Simulation summary

We ran WC on the (0001) surface of hcp Ni (P63/mmc) (4.0 Å film) (remark: doubtful: it includes the strain energy of another functional's geometry) and found that its E_surf is 2.16 J/m^2. As measured, Ni (Fm-3m) has a mean surface energy of 2.28 J/m². We ran PW91 on a (100)-oriented surface of tetragonal Ga3P2As (No. 119) (5.8 Å film) (remark: doubtful: it includes the strain energy of another functional's geometry) and found that its E_surf is 0.72 J/m^2. We ran DFT (PBEsol) on the (11-20) surface of CuPt-ordered In2AsSb (R3m) (8.9 Å film) and found that its E_surf is 0.44 J/m^2. We ran AM05 on a (001)-oriented surface of monoclinic HfO2 (No. 14) (5.2 Å film) (remark: doubtful: it includes the strain energy of another functional's geometry) and found that its E_surf is 1.35 J/m^2. When a (110)-oriented surface of rock-salt KF (11.3 Å film) is calculated with DFT (PBEsol), the E_surf is 0.42 J/m^2. When a (100)-oriented surface of tetragonal yttrium nickel silicide YNi2Si2 (No. 139) (4.0 Å film) is calculated with DFT-LDA, the E_surf is 2.14 J/m^2. When the (001) surface of α-cristobalite SiO2 (P41212) (5.3 Å film) is calculated with DFT (PBEsol) (remark: doubtful: it includes the strain energy of another functional's geometry), the E_surf is 2.06 J/m^2. In experiments on SiO2 (amorphous), the mean surface energy is 0.259 J/m² (296 K, surface in air, HF solution calorimetry). We ran DFT-LDA on a (110)-oriented surface of Ag (8.6 Å film) (remark: doubtful: it includes the strain energy of another functional's geometry) and found that its E_surf is 1.39 J/m^2. In experiments on Ag (Fm-3m), the mean surface energy is 1.14 J/m² (crystal-vapour). When a (010)-oriented surface of monoclinic iridium platinum silicide IrPtSi2 (No. 11) (5.3 Å film) is calculated with DFT (PBEsol), the E_surf is 2.12 J/m^2. We ran DFT (PBEsol) on a (110)-oriented surface of vacancy-ordered double perovskite Cs2SnCl6 (11.0 Å film) and found that its E_surf is 0.10 J/m^2. We ran DFT (PBEsol) on a (110)-oriented surface of tetragonal intermetallic TiNiCu (No. 107) (4.4 Å film) (remark: doubtful: it includes the strain energy of another functional's geometry) and found that its E_surf is 1.92 J/m^2. When a (110)-oriented surface of B2 RuAl (6.4 Å film) is calculated with DFT (PBE), the E_surf is 2.23 J/m^2. We ran DFT (PBEsol) on a (10-10)-oriented surface of WZ AlAs (6.9 Å film) and found that its E_surf is 0.70 J/m^2. We ran DFT (PBE) on a (101)-oriented surface of L10 PdPt (9.0 Å film) (remark: doubtful: it includes the strain energy of another functional's geometry) and found that its E_surf is 1.33 J/m^2. When a (010)-oriented surface of orthorhombic LiAuAsCl (No. 59) (7.1 Å film) is calculated with SevenNet-l3i5 (machine-learned potential), the E_surf is 0.32 J/m^2. When a (001)-oriented surface of clausthalite (PbSe) (12.4 Å film) is calculated with DFT (PBE) (remark: doubtful: it includes the strain energy of another functional's geometry), the E_surf is 0.16 J/m^2.